r2SCAN run on Ru (No. 194), free-standing (0001) slab, 2.99 nm thick,, 14-monolayer film, J ∥ [11-20], 300 K (remark: not checked against measurements) finished: G_ball/W = 58.0 G₀/nm, area-specific ballistic conductance G_bal/A = 1.50 ×10¹⁵ S/m², area-normalized ballistic conductance relative to bulk = 1.03, conductivity ratio σ/σ_bulk assuming equal, constant relaxation times = 0.922
HISS run on peroxide defect formed by hole self-trapping (charge state +2) in amorphous In-Ga-Zn-O (In:Ga:Zn = 1:3:6), located within a few Å of an O atom contributing to the VBM, whose bonds were originally 1.86 Å to Ga, 1.92 Å to Zn and 2.11 Å to In (remark: a learned potential made the glass; not checked against measurements, and a related check on crystals missed; one site in one model) finished: charge-state transition level (2+/0) under the CBM = 2.72 eV, charge-state transition level (2+/0) referenced to the VBM = 0.82 eV
r2SCAN run on polar orthorhombic (Pca2_1) HfO₂, W on 12.5% of cation sites, compensating cation vacancies on 6.25% of cation sites, zero pressure, single Hf₂₆W₄O₆₄ SQS realization, lowest switching path found with all atoms free to move independently, 32 f.u. (remark: not checked against measurements; the path passes a structure below both polar states; the saddle is unconfirmed) finished: switching barrier Eb = 8.1 meV per formula unit
PBEsol run on α-cristobalite SiO2(101) with 4.9 single silanols per nm², band of the rock of CH3 bonded to N (the 3rd highest in wavenumber of 4 such; one mode per cell) at the reacting site after the step O-H* + SiMe2(NMe2)2 → O-SiMe2(NMe2)* + HNMe2, 1.6 nm² cell (remark: not checked against measurements; the product may have lower forms) finished: IIR per cell (E ⊥ surface) = 0.0 km/mol